{"formula": "HfTaAs", "sg": "Pnma", "xc": "DFT-r2SCAN", "current spin polarization (I_maj − I_min)/(I_maj + I_min) [%]": 0.00, "lowest intraband plasma frequency over all polarization directions [eV]": 2.94, "ω_p (maximum over directions) [eV]": 3.51, "ρ_0λ [10⁻¹⁶ Ω m²]": 19.8, "resistivity times electron mean free path along the axis where the product is smallest [10⁻¹⁶ Ω m²]": 17.5, "resistivity times electron mean free path along the axis where the product is largest [10⁻¹⁶ Ω m²]": 24.4}
{"formula": "Ag2BeSnS4", "sg": "I-42m", "xc": "DD-RSH-CAM with spin-orbit coupling", "calculated difference between the lowest direct and fundamental band gaps (E_dir − E_g) in DD-RSH-CAM [eV]": 0.00}
{"formula": "CaMg4Ir", "sg": "Pmma", "xc": "DFT-r2SCAN", "average volume per atom [A^3/atom]": 23.1}
{"formula": "BaGa2SiS6", "sg": "P1", "xc": "r2SCAN+rVV10", "density [g/cm³]": 3.64, "energy relative to competing phases [meV/atom]": -18, "atomization energy per atom [eV/atom]": 4.40, "measured": "BaGa2SiS6 (trigonal, R3): density 3.622 g/cm³ (calculated from lattice parameters, X-ray)"}
{"formula": "Ga2Se5 (211)", "sg": "I4/m", "xc": "DFT-r2SCAN", "γ_surf [J m⁻²]": 0.26}
{"formula": "ZnGaAsS", "sg": "R3m", "xc": "strained cells' stresses (r2SCAN)", "P-wave modulus M as provided to AMSET [GPa]": 130}
{"formula": "CuMg2AlSe4", "sg": "I-4", "xc": "DFT-HSE06", "calculated E_g (direct) [eV]": 2.75}
{"formula": "Sc3Cu2Ga", "sg": "P-3m1", "xc": "DFT-r2SCAN", "root mean square Fermi velocity [10⁵ m/s]": 3.66, "a-axis plasma energy ħω_p [eV]": 3.76, "unscreened plasma frequency along b [eV]": 3.76, "c-axis plasma frequency [eV]": 3.55}